Calculated properties

When the reaction O-[C3H9Si]* + Hf(OiPr)4 → O-Hf(OiPr)3* + [C3H9Si]OiPr (Hf(OiPr)4 = tetraisopropoxohafnium) at a full inhibitor layer of (dimethylamino)trimethylsilane (bound by SiMe3(NMe2) + H* → SiC3H9* + C2H7N; 2.8 per nm²), less one molecule per cell, on amorphous SiO2 with 4.1 OH/nm² (slab cell with a surface area of 1.45 nm²) is calculated with ωB97M-V//r²SCAN+rVV10 (remark: not checked against measurements; one patch of a glass that a learned potential made; the slab has a lower form; the top may be a constrained point on the way into the layer), the transition-state energy relative to the separated reactants is -0.50 eV.